DFT results

At the r2SCAN+rVV10 level, ZnAl2Te4 (100)/AlGaAs2 (100) [zincblende (110)] shows a work of separation of 0.29 J/m², a shortest interatomic distance across the interface of 2.54 Å and an interface dipole of 0.01 eV.

According to r2SCAN+rVV10, SrNb4O6 (001)/AuSn4 (010) has a work of separation of 1.07 J/m², a shortest interatomic distance across the interface of 3.37 Å and a work function of SrNb4O6 minus that of AuSn4 of -2.32 eV.

At the r2SCAN+rVV10 level, the Cu (111)/W-ended CuAl2-structured W2B (001) interface shows a work of separation of 4.27 J/m², a W_adh (upper limit 2 × metal surface energy) of 3.71 J/m², a wetting angle θ of 0 degrees and an interface spacing of 2.16 Å.

According to r2SCAN+rVV10, hexagonal CdS (10-10)/Cu2HgSiSe4 (010) has a work of separation of 0.82 J/m², a shortest interatomic distance across the interface of 2.25 Å and an interface dipole of 0.51 eV.

At the r2SCAN+rVV10 level, Fd-3m LaNi2(100) on P-1 Nb2Se9(001) (remark: this method failed a lab check: work of separation) shows a work of separation of 2.98 J/m².

According to r2SCAN+rVV10, AlAs (110)/K2Se (110) has a work of separation of 0.69 J/m², a shortest interatomic distance across the interface of 2.43 Å and an interface dipole of 2.56 eV.

According to r2SCAN+rVV10, the Ta (110)/ThH2-structured Pt2Si (101) interface (remark: this method failed its lab check) has a work of separation of 4.08 J/m², a W_adh (upper limit 2 × metal surface energy) of 4.08 J/m² and a wetting angle θ of 65 degrees.

At the r2SCAN+rVV10 level, Ba3W2O9 (11-23)/K2Se (110) shows a work of separation of 0.57 J/m², a shortest interatomic distance across the interface of 2.58 Å and an interface dipole of 0.50 eV.